Simulation summary

Crystal; Symmetry; Case; Method; Remark; CBM effective mass [m_0]
HfSiC₂; P6₃mc; -; DFT (r2SCAN); -; 0.36
SnZnO2; P4mm; -; DFT (LDA); -; 0.49
WSTe; Cm; under uniaxial strain of -0.8% in the [100] direction; PBE+D3(BJ); doubtful; 0.53
In₂AgLiSe₄; I4̄; -; WC; -; 0.11
alpha-V₂O₅; -; biaxially strained by +3% in the (100) plane; DFT (PBE); -; 3.71
zinc-blende AlP; F-43m; -; DFT (PBEsol); -; 0.32
ordered ZnSn₀.₅Si₀.₅O₃; R3; +2.4% equibiaxial strain in (0001), other strain components zero; mBJ; -; 0.35
CdScS2Cl; P2/m; -; DFT (r2SCAN); -; 0.34
AlGaInP₃; P3m1; +2.25% equibiaxial strain in (112̄0), other strain components zero; DFT (PBEsol); -; 0.10
ordered PbZr₀.₅Ti₀.₅O₃; Pmm2; -; BLYP; doubtful: it relaxed to a cell whose proportions differ from the given one's by over 8%; 1.33
chalcopyrite ZnGeP2; I-42d; +1% uniaxial strain along [001]; DFT (PBEsol); -; 0.35
Si2GeN4; P21/m; +1% uniaxial strain along [010]; GFN1-xTB (tight binding); -; 0.98
ordered AlTe₀.₂₅Se₀.₂₅S₀.₅; R3m; -; PBE+D4; -; 0.41
ordered AgInSe₀.₅S₁.₅; C2; -; DFT (r2SCAN); -; 0.11
SnSiGeO₆; P2; -; TPSS; -; 0.51
Zn₂MgSe₃; P3m1; -; DFT (PBE); -; 0.12